DFT results

Q: What does PBE+D3(BJ) give for Ag$_2$MnSiO$_4$ (space group P-3m1)?
A: The density of states within about 0.2 eV of the Fermi level is 0.202 states/eV per atom, the spin polarisation near the Fermi level is -60.75 % and the largest spin moment on one atom is 2.555 μB.

Q: What does PBEsol give for PbSi$_3$C$_2$Ge$_2$ (space group Cmm2) (under 5 GPa)?
A: The density of states within about 0.2 eV of the Fermi level is 0.259 states/eV per atom.

Q: What does r2SCAN give for TiW$_4$Ru$_5$ (space group P4/mmm) ((001)-plane biaxial strain: +0.8%)?
A: The density of states within about 0.2 eV of the Fermi level is 0.819 states/eV per atom, the energy relative to the unstrained cell is 2.373 meV/atom and the mean in-plane stress, positive in tension is 3.468 GPa.

Q: What does r²SCAN+rVV10 give for ordered Si$_{0.5}$Ge$_{0.125}$Sn$_{0.375}$ (space group P2) ((001)-plane biaxial strain: -2%)?
A: The density of states within about 0.2 eV of the Fermi level is 0.021 states/eV per atom.

Task: estimate the PBEsol result for ordered PdGe$_{0.25}$Si$_{0.75}$ (space group Pm) (uniaxial [100] strain of +2%).
Answer: density of states within about 0.2 eV of the Fermi level 0.261 states/eV per atom

Task: estimate the r²SCAN+D3(BJ) result for Sn$_2$PbSi (space group R3m) (uniaxial [0001] strain of +1%).
Answer: density of states within about 0.2 eV of the Fermi level 0.095 states/eV per atom

Task: estimate the WC result for TiPtSe2Te2 (space group P-3m1) (at 1 GPa).
Answer: density of states within about 0.2 eV of the Fermi level 0.586 states/eV per atom, spin polarisation near the Fermi level 41.60 % and largest spin moment on one atom 0.265 μB

Q: What does r2SCAN give for BaCaMn$_2$Bi$_4$ (space group P4mm) ((100)-plane biaxial strain: +2%) (remark: not the ground state; doubtful)?
A: The density of states within about 0.2 eV of the Fermi level is 0.511 states/eV per atom.

Task: estimate the PBEsol result for La$_2$TiFeO$_6$ (space group P4/mmm).
Answer: density of states within about 0.2 eV of the Fermi level 0.401 states/eV per atom, spin polarisation near the Fermi level -59.80 % and largest spin moment on one atom 1.364 μB

Task: estimate the PBEsol result for Ti$_2$NbCu$_3$ (space group P3m1) (under 15 GPa).
Answer: density of states within about 0.2 eV of the Fermi level 0.959 states/eV per atom

Task: estimate the PBE+D3(BJ) result for GeS3SeZr (space group P3m1, no. 156).
Answer: density of states within about 0.2 eV of the Fermi level 0.109 states/eV per atom

Q: What does SCAN give for AuBi$_8$Sb (space group C222)?
A: The density of states within about 0.2 eV of the Fermi level is 0.554 states/eV per atom.

Task: estimate the PBE+SOC result for L12 Pd$_3$Pt (space group Pm-3m).
Answer: density of states within about 0.2 eV of the Fermi level 1.745 states/eV per atom

Task: estimate the PBE result for antiperovskite Ti3InC (space group Pm-3m).
Answer: density of states within about 0.2 eV of the Fermi level 0.699 states/eV per atom

Q: What does RPBE+SOC give for fcc palladium?
A: The density of states within about 0.2 eV of the Fermi level is 2.040 states/eV per atom and the mean Fermi velocity is 2.886 10⁵ m/s.

Q: What does LDA give for CaMn$_2$PAs (space group P3m1) (under 4 GPa)?
A: The density of states within about 0.2 eV of the Fermi level is 0.851 states/eV per atom, the spin polarisation near the Fermi level is 6.84 % and the largest spin moment on one atom is 2.040 μB.

Q: What does PBE give for TiZr$_2$HfSi$_4$ (space group Pmm2)?
A: The density of states within about 0.2 eV of the Fermi level is 0.452 states/eV per atom.

Task: estimate the LAK result for PbHg$_2$SnO$_5$ (space group P3m1).
Answer: density of states within about 0.2 eV of the Fermi level 0.166 states/eV per atom

Task: estimate the PBEsol result for AgSb$_2$Au (space group Cmmm).
Answer: density of states within about 0.2 eV of the Fermi level 0.388 states/eV per atom and mean Fermi velocity 12.32 10⁵ m/s

Q: What does PBEsol give for Ge$_7$C (space group P3m1) (remark: doubtful: the k-mesh, or the interpolation on it, may be too coarse)?
A: The density of states within about 0.2 eV of the Fermi level is 0.112 states/eV per atom.

Q: What does SCAN give for AlB2-type NbB2 (space group P6/mmm) (+1.5% uniaxial strain along [1-100])?
A: The density of states within about 0.2 eV of the Fermi level is 0.329 states/eV per atom, the mean Fermi velocity is 8.343 10⁵ m/s, the energy relative to the unstrained cell is 3.517 meV/atom and the uniaxial stress, positive in tension is 7.670 GPa.

Task: estimate the LDA result for VPbSSe$_3$ (space group P3m1).
Answer: density of states within about 0.2 eV of the Fermi level 0.642 states/eV per atom, spin polarisation near the Fermi level 50.01 % and largest spin moment on one atom 1.191 μB

Task: estimate the SCAN result for Fe$_2$MnNi (space group P2/m).
Answer: density of states within about 0.2 eV of the Fermi level 0.958 states/eV per atom, mean Fermi velocity 2.505 10⁵ m/s, spin polarisation near the Fermi level -32.43 % and largest spin moment on one atom 3.012 μB

Task: estimate the PBEsol result for L12 PdCu$_3$ (space group Pm-3m) ((001) in-plane biaxial strain of +2%, no out-of-plane cell relaxation).
Answer: density of states within about 0.2 eV of the Fermi level 0.387 states/eV per atom, mean Fermi velocity 6.837 10⁵ m/s, energy relative to the unstrained cell 10.23 meV/atom and mean in-plane stress, positive in tension 6.680 GPa